Computed values

formula & symmetry & functional & strongest Raman line [cm-1] & strongest Raman line percent of area & strongest Raman line efficiency [×10⁻⁹ per cm per sr] & total Raman efficiency [×10⁻⁹ per cm per sr] & mean electronic permittivity \\
\hline
Sr2CaMoO6 & P21/c & r²SCAN & 785 & 47 & 390 & 830 & 4.29 \\